We ran r2SCAN meta-GGA on Hf₁₉Os₂₅Ga₁₁ (I4) and found that its bulk modulus is 231 GPa.
When brownmillerite-type Sr₂In₂O₅ is calculated with HSE06 hybrid DFT, the calculated least direct gap is 2.31 eV.
When BaNiO₂ (Cmcm) is calculated with r2SCAN meta-GGA, the density is 6.04 g/cm³, the energy above competing phases is -80 meV/atom and the cohesive energy is 5.16 eV/atom.
When the (001) face of ScHfN₂ (P4/nmm) is calculated with r2SCAN meta-GGA, the work function is 1.75 eV.
When PbTi₂O₅ (Pmmn) is calculated with r2SCANh, the formation energy is -2.83 eV per atom.
We ran r2SCAN meta-GGA on Tl₂Ta₃HS₆ (P6₃/mcm) and found that its calculated band gap is 0.00 eV.
When Y₆Zr₂₁C₂₆ (Fm3̄m) is calculated with r2SCAN meta-GGA, the largest atomic moment is 0.02 μB, the magnetisation is 0.02 T and the size of the spin polarisation at Fermi level is 8 %.
When Rb₂TiO₃ (Cmce) is calculated with HSE06 hybrid DFT, the calculated band gap is 5.62 eV.